a relaxation time of 10 fs in r2SCAN with spin-orbit coupling predicts that rhombohedral Sb₂Te₂Se (R3m) (temperature: 300, doping: 20) has a doping-optimized n-type power factor at 300 K for a 10 fs scattering time of 1.5 μW/(cm K²) and a maximum p-type power factor at 300 K (τ = 10 fs) of 9.1 μW/(cm K²).
r2SCAN meta-GGA predicts that beta-Li₃N (P6₃/mmc) (temperature: 300, doping: 21) has a doping-optimized n-type power factor at 300 K for a 10 fs scattering time of 5.1 μW/(cm K²), a (S²σ)_max for electron doping along the highest-PF axis (CRTA, τ = 10 fs, T = 300 K) of 6.7 μW/(cm K²), an n-type power factor anisotropy at 300 K (best-axis peak over worst-axis value at the same doping) of 1.5, an inertial (conductivity) effective mass at 10²¹ holes/cm³ and 300 K of 1.80 m_0, a Fermi surface complexity factor at a hole concentration of 10²¹ cm⁻³ and 300 K of 2.4 and a maximum p-type power factor at 300 K (τ = 10 fs) of 14.0 μW/(cm K²).